Calculated properties

Within transition-state theory on rev-vdW-DF2//r²SCAN+rVV10, the reaction [C4H9O3P]H* + RuO4 → [C4H9O3P]ORuO2(OH)* at a full inhibitor layer of butylphosphonic acid (bound by BuPO3H2 + OH* → PC4H10O3* + H2O; 3.4 per nm²) on amorphous SiO2 with 4.1 OH/nm² (lateral cell area 1.45 nm², under 10 Pa of gas) (remark: not checked against measurements; one patch of a glass that a learned potential made; the slab has a lower form; with estimated vibrations) is found to have a log10 of the net rate per site in s⁻¹ at 150 °C, ignoring competing reactions of -6.3, a log10 of the net rate per site in s⁻¹ at 250 °C, ignoring competing reactions of -5.0 and a log10 of the net rate per site in s⁻¹ at 350 °C, ignoring competing reactions of -5.0.
Within transition-state theory on rev-vdW-DF2//r²SCAN+rVV10, the reaction Mo(PhEt)2 → C16H19Mo* + H* (by C-H scission; Mo(PhEt)2 = bis(ethylbenzene)molybdenum) at a full inhibitor layer of trimethoxy(propyl)silane (bound by Si(nPr)(OMe)3 → SiC5H13O2* + CH2O* + ½ H2; 2.0 per nm²) on bare Mo(110) (1.54 nm² cell, gas at 10 Pa) (remark: not checked against measurements; an unconfirmed saddle; assumes that the H is carried off; with estimated vibrations) is found to have a log10 of the net rate per site in s⁻¹ at 150 °C, ignoring competing reactions of -7.2, a log10 of the net rate per site in s⁻¹ at 250 °C, ignoring competing reactions of -6.3 and a log10 of the net rate per site in s⁻¹ at 350 °C, ignoring competing reactions of -5.6.
The reaction [C5H7O2]* + MoO2Cl2 → Cl* + [C5H7O2]MoO2Cl* at a full inhibitor layer of acetylacetone (enol) (bound by Hacac → C5H7O2* + ½ H2; 2.7 per nm²) on clean tungsten (110) surface (lateral cell area 1.48 nm², under 10 Pa of gas) was studied in transition-state theory on r²SCAN+rVV10 (remark: not checked against measurements; an unconfirmed saddle; the product can fall back, so it assumes a further step that takes 1 s; the top may be a constrained point on the way into the layer; with estimated vibrations), where its log10 of the net rate per site in s⁻¹ at 250 °C, ignoring competing reactions equals -12.9, its log10 of the net rate per site in s⁻¹ at 400 °C, ignoring competing reactions equals -13.2 and its log10 of the net rate per site in s⁻¹ at 550 °C, ignoring competing reactions equals -13.3.
Within transition-state theory on rev-vdW-DF2//r²SCAN+rVV10, the reaction HfCp(NMe2)3 → C11H22HfN3* + H* (by C-H scission; HfCp(NMe2)3 = (cyclopentadienyl)tris(dimethylamido)hafnium) at a full inhibitor layer of butyl(dimethylamino)dimethylsilane (bound by SiMe2(nBu)(NMe2) → SiC8H20N* + ½ H2; 1.3 per nm²), less one molecule per cell, on clean copper (111) surface (lateral cell area 1.48 nm², under 10 Pa of gas) (remark: not checked against measurements; assumes that the H is carried off; with estimated vibrations) is found to have a log10 of the net rate per site in s⁻¹ at 150 °C, ignoring competing reactions of 2.5, a log10 of the net rate per site in s⁻¹ at 250 °C, ignoring competing reactions of 1.5 and a log10 of the net rate per site in s⁻¹ at 350 °C, ignoring competing reactions of 0.9.
Within transition-state theory on r²SCAN+rVV10, the reaction HfCl4 → HfCl3* + Cl* on Ru(0001), with a quarter layer of O in hcp hollows (2×2) (1.01 nm² cell, gas at 10 Pa) (remark: this method missed its lab check on sticking probabilities; the product can fall back, so it assumes a further step that takes 1 s) is found to have a log10 of the net rate per site in s⁻¹ at 150 °C, ignoring competing reactions of -1.0, a log10 of the net rate per site in s⁻¹ at 250 °C, ignoring competing reactions of -0.8, a log10 of the net rate per site in s⁻¹ at 350 °C, ignoring competing reactions of -0.7 and a log10 of the net rate per site in s⁻¹ at 450 °C, ignoring competing reactions of -0.6.
Within transition-state theory on r²SCAN+rVV10, the reaction C3H9OSi* + H2O → C3H10OSi + OH* at a full inhibitor layer of (dimethylamino)trimethylsilane (bound by SiMe3(NMe2) + H* → SiC3H9* + C2H7N; 3.0 per nm²) on hydroxylated monoclinic ZrO2(-111) with 4.5 bridging OH nm⁻² (lateral cell area 1.33 nm², under 10 Pa of gas) (remark: this method missed its lab check on layers' densities and losses; a higher saddle may lie on the way) is found to have a log10 of the net rate per site in s⁻¹ at 150 °C, ignoring competing reactions of -1.0, a log10 of the net rate per site in s⁻¹ at 250 °C, ignoring competing reactions of 0.0, a log10 of the net rate per site in s⁻¹ at 350 °C, ignoring competing reactions of 0.1 and a log10 of the net rate per site in s⁻¹ at 450 °C, ignoring competing reactions of 0.1.
Within transition-state theory on optB88-vdW//r²SCAN+rVV10, the reaction O-H* + AlMe2(OiPr) → O-AlMe2* + iPrOH (AlMe2(OiPr) = isopropoxodimethylaluminium) at a full inhibitor layer of bis(dimethylamino)dimethylsilane (bound by SiMe2(NMe2)2 + H* → SiC4H12N* + C2H7N; 1.8 per nm²) on amorphous Al2O3 with 7.2 OH per nm² (1.11 nm² cell, gas at 10 Pa) (remark: not checked against measurements; one patch of a glass that a learned potential made; the slab has a lower form; with estimated vibrations) is found to have a log10 of the net rate per site in s⁻¹ at 150 °C, ignoring competing reactions of -3.0, a log10 of the net rate per site in s⁻¹ at 250 °C, ignoring competing reactions of 0.4 and a log10 of the net rate per site in s⁻¹ at 350 °C, ignoring competing reactions of 1.4.
Within transition-state theory on rev-vdW-DF2//r²SCAN+rVV10, the reaction RuCp2 → Ru(C5H5)* + C5H5* (RuCp2 = bis(cyclopentadienyl)ruthenium) on amorphous HfO2 with 6.7 OH/nm² (lateral cell area 1.19 nm², under 10 Pa of gas) (remark: this method missed its lab check on sticking probabilities; a higher saddle may lie on the way; a lower path may exist; crowded by its periodic images; one patch of a glass that a learned potential made; the product can fall back, so it assumes a further step that takes 1 s; the saddle covers only part of the step; the saddle may be that of another motion; with estimated vibrations) is found to have a log10 of the net rate per site in s⁻¹ at 150 °C, ignoring competing reactions of -28.1, a log10 of the net rate per site in s⁻¹ at 250 °C, ignoring competing reactions of -25.4, a log10 of the net rate per site in s⁻¹ at 350 °C, ignoring competing reactions of -23.5 and a log10 of the net rate per site in s⁻¹ at 450 °C, ignoring competing reactions of -22.1.
The reaction RuO4 → RuO3* + O* at a full inhibitor layer of thiophene (bound by thiophene → C4H3S* + ½ H2; 3.9 per nm²), less one molecule per cell, on TiN(100) (clean surface) (lateral cell area 1.78 nm², under 10 Pa of gas) was studied in transition-state theory on r²SCAN+rVV10 (remark: not checked against measurements; an unconfirmed saddle; its electronic state is in doubt; other bonds change too; with estimated vibrations), where its log10 of the net rate per site in s⁻¹ at 150 °C, ignoring competing reactions equals 4.3, its log10 of the net rate per site in s⁻¹ at 250 °C, ignoring competing reactions equals 4.3 and its log10 of the net rate per site in s⁻¹ at 350 °C, ignoring competing reactions equals 4.2.
Within transition-state theory on ωB97M-V//r²SCAN+rVV10, the reaction BuSH → SBu* + H* (by S-H scission; BuSH = butanethiol) on Ge(100) (2×1) reconstructed surface with every dimer atom capped by one H (lateral cell area 1.28 nm², under 10 Pa of gas) (remark: r2SCAN+rVV10 missed its lab check on sticking probabilities; the product can fall back, so it assumes a further step that takes 1 s) is found to have a log10 of the net rate per site in s⁻¹ at 150 °C, ignoring competing reactions of -14.1, a log10 of the net rate per site in s⁻¹ at 250 °C, ignoring competing reactions of -11.4, a log10 of the net rate per site in s⁻¹ at 350 °C, ignoring competing reactions of -10.0 and a log10 of the net rate per site in s⁻¹ at 450 °C, ignoring competing reactions of -10.3.
Within transition-state theory on optB88-vdW//r²SCAN+rVV10, the reaction Mo(CO)6 → Mo(CO)5* + CO at a full inhibitor layer of butylamine (bound by BuNH2 → C4H11N*; 1.7 per nm²), less one molecule per cell, on a-Si3N4 with 4.3 NH2/nm² and 4.3 NH/nm² (lateral cell area 1.16 nm², under 10 Pa of gas) (remark: not checked against measurements; its edge-sharing tetrahedra may be unusually reactive; one patch of a glass that a learned potential made; the slab has a lower form; with estimated vibrations) is found to have a log10 of the net rate per site in s⁻¹ at 150 °C, ignoring competing reactions of -5.6, a log10 of the net rate per site in s⁻¹ at 250 °C, ignoring competing reactions of -4.6 and a log10 of the net rate per site in s⁻¹ at 350 °C, ignoring competing reactions of -3.9.
Within transition-state theory on r²SCAN+rVV10, the reaction Mo(CO)6 → Mo(CO)5* + CO on model native oxide of W: a-WO3, 4.1 OH nm⁻² (lateral cell area 1.46 nm², under 10 Pa of gas) (remark: this method missed its lab check on sticking probabilities; an approximate top, which may be no true saddle; one patch of a glass that a learned potential made) is found to have a log10 of the net rate per site in s⁻¹ at 150 °C, ignoring competing reactions of -7.7, a log10 of the net rate per site in s⁻¹ at 250 °C, ignoring competing reactions of -6.2, a log10 of the net rate per site in s⁻¹ at 350 °C, ignoring competing reactions of -5.1 and a log10 of the net rate per site in s⁻¹ at 450 °C, ignoring competing reactions of -4.3.
Within transition-state theory on r²SCAN+rVV10, the reaction GeH4 → GeH3* + H* (opening one of the surface's Si-Si bonds) on H-terminated Si(110) (one H per top-layer Si atom) (lateral cell area 1.25 nm², under 10 Pa of gas) (remark: this method missed its lab check on sticking probabilities; the product can fall back, so it assumes a further step that takes 1 s; with estimated vibrations) is found to have a log10 of the net rate per site in s⁻¹ at 150 °C, ignoring competing reactions of -26.1, a log10 of the net rate per site in s⁻¹ at 250 °C, ignoring competing reactions of -20.8, a log10 of the net rate per site in s⁻¹ at 350 °C, ignoring competing reactions of -18.3 and a log10 of the net rate per site in s⁻¹ at 450 °C, ignoring competing reactions of -17.3.
Within transition-state theory on HSE06-D3(BJ)//r²SCAN+rVV10, the reaction C3H9OSi* + H2 → C3H10OSi + H* at a full inhibitor layer of (dimethylamino)trimethylsilane (bound by SiMe3(NMe2) + H* → SiC3H9* + C2H7N; 2.7 per nm²) on Mo native oxide, modeled as a-MoO3 with 4.1 OH/nm² (lateral cell area 1.46 nm², under 10 Pa of gas) (remark: r2SCAN+rVV10 missed its lab check on layers' densities and losses; a higher saddle may lie on the way; one patch of a glass that a learned potential made; the loss may only thin the layer) is found to have a log10 of the net rate per site in s⁻¹ at 150 °C, ignoring competing reactions of -10.3, a log10 of the net rate per site in s⁻¹ at 250 °C, ignoring competing reactions of -7.8, a log10 of the net rate per site in s⁻¹ at 350 °C, ignoring competing reactions of -6.2 and a log10 of the net rate per site in s⁻¹ at 450 °C, ignoring competing reactions of -5.0.
The reaction O-[C4H12NSi]* + Ru(EtCp)2 → O-Ru(EtCp)* + [C4H12NSi]EtCp (Ru(EtCp)2 = bis(ethylcyclopentadienyl)ruthenium) at a full inhibitor layer of bis(dimethylamino)dimethylsilane (bound by SiMe2(NMe2)2 + H* → SiC4H12N* + C2H7N; 1.4 per nm²) on Cu2O(100) with 5.6 bridging OH/nm² (model of native copper oxide) (lateral cell area 1.43 nm², under 10 Pa of gas) was studied in transition-state theory on HSE06-D3(BJ)//r²SCAN+rVV10 (remark: not checked against measurements; from a constrained structure, not a true saddle; the final products' energy is unknown; with estimated vibrations), where its log10 of the net rate per site in s⁻¹ at 150 °C, ignoring competing reactions equals -48.8, its log10 of the net rate per site in s⁻¹ at 250 °C, ignoring competing reactions equals -39.7 and its log10 of the net rate per site in s⁻¹ at 350 °C, ignoring competing reactions equals -33.6.